First-principles data

According to PET-OMat-S+D3(BJ) (machine-learned potential), La<sub>3</sub>H<sub>3</sub>I<sub>2</sub>ClBr<sub>3</sub> [Cm, monoclinic] has a VRH shear modulus G of 14.76 GPa, a Hill-averaged Young's modulus of 36.67 GPa and a Poisson's ratio (Hill) of 0.242. According to SevenNet-0 (machine-learned potential), Fe<sub>2</sub>LiIO<sub>6</sub> [R3, rhombohedral] has a VRH shear modulus G of 29.75 GPa, a Hill-averaged Young's modulus of 76.87 GPa, an elastic stiffness constant C<sub>11</sub> of 117.6 GPa, an elastic stiffness constant C<sub>12</sub> of 66.65 GPa, an elastic stiffness constant C<sub>13</sub> of 21.65 GPa and an elastic stiffness constant C<sub>33</sub> of 107.9 GPa. According to GGA-PBEsol, CdCN2 [C2/m] has a VRH shear modulus G of 24.26 GPa, a Hill-averaged Young's modulus of 67.24 GPa, a Poisson's ratio (Hill) of 0.386, a polycrystalline longitudinal sound velocity of 5.202 km s⁻¹, a transverse elastic wave velocity in the polycrystal of 2.242 km s⁻¹ and a Debye temperature from elastic constants of 319.8 K. According to GGA-PBEsol, BaTiTa2O8 [P-3m1] has a VRH shear modulus G of 27.83 GPa, a Hill-averaged Young's modulus of 73.83 GPa, an elastic stiffness constant C<sub>11</sub> of 134.9 GPa, an elastic stiffness constant C<sub>12</sub> of 80.03 GPa and an elastic stiffness constant C<sub>13</sub> of 34.66 GPa. According to MACE-MPA-0+D3(BJ) (machine-learned potential), Zn<sub>3</sub>Cd<sub>2</sub>MgS<sub>6</sub> [Cm, monoclinic] has a VRH shear modulus G of 21.42 GPa, a Hill-averaged Young's modulus of 58.08 GPa, a Poisson's ratio (Hill) of 0.356, a polycrystalline longitudinal sound velocity of 4.857 km s⁻¹, a transverse elastic wave velocity in the polycrystal of 2.299 km s⁻¹ and a Debye temperature from elastic constants of 275.8 K. At the PET-OMAD-S (machine-learned potential) level, SiC3 [P31m] shows a VRH shear modulus G of 245.4 GPa, a Hill-averaged Young's modulus of 571.8 GPa, a maximum zone-centre vibrational frequency of the computational cell of 1094 1/cm, an enthalpy of mixing ΔH<sub>mix</sub> with respect to pure P63/mmc silicon and P63/mmc carbon of 264.3 meV per atom, a Poisson's ratio (Hill) of 0.165 and an empirical-model Hv of 37.05 GPa. According to GGA-PBEsol, bismuth orthoarsenate [I4<sub>1</sub>/a, tetragonal] has a VRH shear modulus G of 46.63 GPa, a Hill-averaged Young's modulus of 125.9 GPa, an elastic stiffness constant C<sub>11</sub> of 212.9 GPa, an elastic stiffness constant C<sub>12</sub> of 136.2 GPa and an elastic stiffness constant C<sub>13</sub> of 98.07 GPa. According to PET-OMat-S (machine-learned potential), Ir<sub>3</sub>W<sub>2</sub>Nb [P4/mmm, tetragonal] has a VRH shear modulus G of 155.9 GPa, a Hill-averaged Young's modulus of 398.4 GPa, an elastic stiffness constant C<sub>11</sub> of 584.6 GPa, an elastic stiffness constant C<sub>12</sub> of 99.20 GPa, an elastic stiffness constant C<sub>13</sub> of 200.2 GPa and an elastic stiffness constant C<sub>33</sub> of 527.5 GPa. According to MACE-MPA-0 (machine-learned potential), ReCoB2 [Amm2] has a VRH shear modulus G of 106.8 GPa, a Hill-averaged Young's modulus of 290.1 GPa, a Poisson's ratio (Hill) of 0.358, a polycrystalline longitudinal sound velocity of 6.281 km s⁻¹, a transverse elastic wave velocity in the polycrystal of 2.953 km s⁻¹ and a Debye temperature from elastic constants of 475.0 K. According to PET-OMAD-S (machine-learned potential), InAlPAs [P2221] has a VRH shear modulus G of 31.17 GPa, a Hill-averaged Young's modulus of 80.86 GPa, a Poisson's ratio (Hill) of 0.297, an empirical-model Hv of 4.707 GPa, a polycrystalline longitudinal sound velocity of 5.023 km s⁻¹ and a transverse elastic wave velocity in the polycrystal of 2.699 km s⁻¹. At the MACE-MPA-0+D3(BJ) (machine-learned potential) level, VRb<sub>2</sub>F<sub>4</sub> [I4/mmm, tetragonal] shows a VRH shear modulus G of 24.21 GPa, a Hill-averaged Young's modulus of 60.49 GPa, a Poisson's ratio (Hill) of 0.249, a polycrystalline longitudinal sound velocity of 4.277 km s⁻¹, a transverse elastic wave velocity in the polycrystal of 2.473 km s⁻¹ and a Debye temperature from elastic constants of 312.7 K. According to SevenNet-l3i5 (machine-learned potential), GaNi<sub>2</sub>La<sub>2</sub> [Immm, orthorhombic] has a VRH shear modulus G of 16.66 GPa, a Hill-averaged Young's modulus of 46.81 GPa, a Poisson's ratio (Hill) of 0.405, a polycrystalline longitudinal sound velocity of 3.736 km s⁻¹, a transverse elastic wave velocity in the polycrystal of 1.492 km s⁻¹ and a Debye temperature from elastic constants of 183.5 K. At the rVV10 level, MoSe8TiW2 [#156] shows a VRH shear modulus G of 27.49 GPa, a Hill-averaged Young's modulus of 69.28 GPa, an elastic stiffness constant C<sub>11</sub> of 152.9 GPa, an elastic stiffness constant C<sub>12</sub> of 42.07 GPa, an elastic stiffness constant C<sub>13</sub> of 13.74 GPa and an elastic stiffness constant C<sub>33</sub> of 54.01 GPa. At the PET-OMat-S (machine-learned potential) level, ordered YPd<sub>2</sub>Sn<sub>0.5</sub>Si<sub>1.5</sub> [Amm2, orthorhombic] shows a VRH shear modulus G of 34.22 GPa, a Hill-averaged Young's modulus of 93.37 GPa, a Poisson's ratio (Hill) of 0.364, a polycrystalline longitudinal sound velocity of 4.701 km s⁻¹, a transverse elastic wave velocity in the polycrystal of 2.174 km s⁻¹ and a Debye temperature from elastic constants of 275.7 K. According to PET-OMat-S (machine-learned potential), Ni<sub>2</sub>InCa<sub>2</sub> [Immm, orthorhombic] has a VRH shear modulus G of 27.11 GPa, a Hill-averaged Young's modulus of 70.44 GPa, a Poisson's ratio (Hill) of 0.299, a polycrystalline longitudinal sound velocity of 4.391 km s⁻¹, a transverse elastic wave velocity in the polycrystal of 2.350 km s⁻¹ and a Debye temperature from elastic constants of 282.6 K. At the PET-OMat-S (machine-learned potential) level, YCuAg [Cmcm] shows a VRH shear modulus G of 24.53 GPa, a Hill-averaged Young's modulus of 66.43 GPa, a Poisson's ratio (Hill) of 0.354, a polycrystalline longitudinal sound velocity of 3.877 km s⁻¹, a transverse elastic wave velocity in the polycrystal of 1.844 km s⁻¹ and a Debye temperature from elastic constants of 227.6 K. According to MACE-MPA-0 (machine-learned potential), Cs<sub>3</sub>BS<sub>3</sub> [P6<sub>3</sub>/m, hexagonal] has a VRH shear modulus G of 3.10 GPa, a Hill-averaged Young's modulus of 7.80 GPa, an elastic stiffness constant C<sub>11</sub> of 8.27 GPa, an elastic stiffness constant C<sub>12</sub> of 3.40 GPa, an elastic stiffness constant C<sub>13</sub> of 3.08 GPa and an elastic stiffness constant C<sub>33</sub> of 13.30 GPa. At the SevenNet-0 (machine-learned potential) level, Zn<sub>2</sub>Au<sub>3</sub>Sr [P6/mmm, hexagonal] shows a VRH shear modulus G of 19.11 GPa, a Hill-averaged Young's modulus of 53.30 GPa, an elastic stiffness constant C<sub>11</sub> of 99.79 GPa, an elastic stiffness constant C<sub>12</sub> of 66.33 GPa, an elastic stiffness constant C<sub>13</sub> of 75.63 GPa and an elastic stiffness constant C<sub>33</sub> of 140.7 GPa. According to GGA-PBEsol, In<sub>4</sub>GaBAs<sub>6</sub> [Cm, monoclinic] has a VRH shear modulus G of 28.65 GPa, a Hill-averaged Young's modulus of 74.43 GPa, a maximum zone-centre vibrational frequency of the computational cell of 574.8 1/cm, a Poisson's ratio (Hill) of 0.299, an empirical-model Hv of 4.326 GPa and a polycrystalline longitudinal sound velocity of 4.223 km s⁻¹. At the PET-MAD-S 1.6 (machine-learned potential) level, V<sub>2</sub>HfCaO<sub>8</sub> [I-4m2, tetragonal] shows a VRH shear modulus G of 61.02 GPa, a Hill-averaged Young's modulus of 161.2 GPa, an elastic stiffness constant C<sub>11</sub> of 274.2 GPa, an elastic stiffness constant C<sub>12</sub> of 53.70 GPa, an elastic stiffness constant C<sub>13</sub> of 88.78 GPa and an elastic stiffness constant C<sub>33</sub> of 355.5 GPa. At the r²SCAN level, ordered MgSe<sub>0.5</sub>Te<sub>0.5</sub> [P3m1, trigonal] shows a VRH shear modulus G of 15.25 GPa, a Hill-averaged Young's modulus of 40.87 GPa, an elastic stiffness constant C<sub>11</sub> of 64.61 GPa, an elastic stiffness constant C<sub>12</sub> of 34.57 GPa and an elastic stiffness constant C<sub>13</sub> of 29.14 GPa. According to GGA-PBEsol, Li<sub>2</sub>SiSe<sub>3</sub> [Cc, monoclinic] has a VRH shear modulus G of 11.84 GPa, a Hill-averaged Young's modulus of 31.45 GPa, a Poisson's ratio (Hill) of 0.328, a polycrystalline longitudinal sound velocity of 3.670 km s⁻¹ and a transverse elastic wave velocity in the polycrystal of 1.855 km s⁻¹. At the GFN1-xTB (tight binding) level, Ga<sub>5</sub>InP<sub>6</sub> [Pmm2, orthorhombic] shows a VRH shear modulus G of 37.28 GPa, a Hill-averaged Young's modulus of 95.26 GPa, a Poisson's ratio (Hill) of 0.278, an empirical-model Hv of 5.629 GPa, a polycrystalline longitudinal sound velocity of 5.555 km s⁻¹ and a transverse elastic wave velocity in the polycrystal of 3.082 km s⁻¹. At the PET-MAD-S 1.6 (machine-learned potential) level, lanthanum lutetium oxide [P-6m2, hexagonal] shows a VRH shear modulus G of 38.50 GPa, a Hill-averaged Young's modulus of 102.4 GPa, an elastic stiffness constant C<sub>11</sub> of 136.4 GPa, an elastic stiffness constant C<sub>12</sub> of 87.28 GPa, an elastic stiffness constant C<sub>13</sub> of 43.94 GPa and an elastic stiffness constant C<sub>33</sub> of 306.8 GPa. At the PET-OMat-S (machine-learned potential) level, ordered Ba<sub>0.5</sub>Sr<sub>0.5</sub>MgSi<sub>0.75</sub>Ge<sub>0.25</sub> [I4mm, tetragonal] shows a VRH shear modulus G of 26.80 GPa, a Hill-averaged Young's modulus of 64.25 GPa, a maximum zone-centre vibrational frequency of the computational cell of 281.1 1/cm, a ΔH<sub>mix</sub> relative to BaSrMg<sub>2</sub>Si<sub>2</sub> (P4mm) and BaSrMg<sub>2</sub>Ge<sub>2</sub> (P4mm) of 0.354 meV per atom, a Poisson's ratio (Hill) of 0.199 and a polycrystalline longitudinal sound velocity of 4.490 km s⁻¹. According to SevenNet-l3i5 (machine-learned potential), MgZnHg2S4 [Cm] has a VRH shear modulus G of 16.42 GPa, a Hill-averaged Young's modulus of 44.56 GPa, a Poisson's ratio (Hill) of 0.357, a polycrystalline longitudinal sound velocity of 3.732 km s⁻¹, a transverse elastic wave velocity in the polycrystal of 1.760 km s⁻¹ and a Debye temperature from elastic constants of 203.7 K. At the PET-OMAD-S (machine-learned potential) level, ordered CdAs<sub>1.25</sub>P<sub>0.75</sub> [P2, monoclinic] shows a VRH shear modulus G of 21.52 GPa, a Hill-averaged Young's modulus of 55.53 GPa, a maximum zone-centre vibrational frequency of the computational cell of 364.8 1/cm, a ΔH<sub>mix</sub> relative to CdAs<sub>2</sub> (I4122) and CdP<sub>2</sub> (I4122) of 16.89 meV per atom, a Poisson's ratio (Hill) of 0.290 and a polycrystalline longitudinal sound velocity of 3.675 km s⁻¹. According to MACE-MPA-0+D3(BJ) (machine-learned potential), ordered In<sub>0.5</sub>Al<sub>0.5</sub>YN<sub>2</sub> [I-4, tetragonal] has a VRH shear modulus G of 33.52 GPa, a Hill-averaged Young's modulus of 92.34 GPa, an elastic stiffness constant C<sub>11</sub> of 157.1 GPa, an elastic stiffness constant C<sub>12</sub> of 112.6 GPa, an elastic stiffness constant C<sub>13</sub> of 114.6 GPa and an elastic stiffness constant C<sub>33</sub> of 135.8 GPa. According to GGA-PBEsol, barium molybdate(VI) [Cmcm, orthorhombic] has a VRH shear modulus G of 13.55 GPa, a Hill-averaged Young's modulus of 36.54 GPa, a Poisson's ratio (Hill) of 0.348, a polycrystalline longitudinal sound velocity of 3.630 km s⁻¹ and a transverse elastic wave velocity in the polycrystal of 1.752 km s⁻¹. At the GGA-PBEsol level, Ba2SiS4 [P21/m] shows a VRH shear modulus G of 18.36 GPa, a Hill-averaged Young's modulus of 46.37 GPa, a Poisson's ratio (Hill) of 0.263, a polycrystalline longitudinal sound velocity of 3.808 km s⁻¹, a transverse elastic wave velocity in the polycrystal of 2.160 km s⁻¹ and a Debye temperature from elastic constants of 241.4 K. According to PET-MAD-S 1.6+D3(BJ) (machine-learned potential), BaSe<sub>2</sub>S [Cc, monoclinic] (remark: doubtful: it relaxed to a cell whose proportions differ from the given one's by over 8%) has a VRH shear modulus G of 9.28 GPa, a Hill-averaged Young's modulus of 24.43 GPa, a Poisson's ratio (Hill) of 0.316, a polycrystalline longitudinal sound velocity of 2.876 km s⁻¹, a transverse elastic wave velocity in the polycrystal of 1.492 km s⁻¹ and a Debye temperature from elastic constants of 155.6 K. At the PET-OMat-S (machine-learned potential) level, InAl2P2Bi [I-4m2] shows a VRH shear modulus G of 31.02 GPa, a Hill-averaged Young's modulus of 78.60 GPa, an elastic stiffness constant C<sub>11</sub> of 104.2 GPa, an elastic stiffness constant C<sub>12</sub> of 24.59 GPa, an elastic stiffness constant C<sub>13</sub> of 41.52 GPa and an elastic stiffness constant C<sub>33</sub> of 82.18 GPa.